Computed values

| Compound | System | Theory | Remark | Thickness between its outer atomic planes [Å] | Height of the middle anion above the metals' mean [Å] | Out-of-plane 2D polarization (positive upward) [pC/m] | Electrostatic potential step (vacuum above minus below) [V] |
|---|---|---|---|---|---|---|---|
| monolayer of In$_2$Se$_2$Te adopting the α-In$_2$Se$_3$ structure, layer sequence Se–In–Te–In–Se from top to bottom | polar start, lower cation fourfold and upper cation sixfold coordinated, relaxed | DFT (LDA) | not checked against measurements; rough, as the gap is nearly or fully closed; another form is lower than the polar one | 7.04 | 0.425 | -8.85 | -1.000 |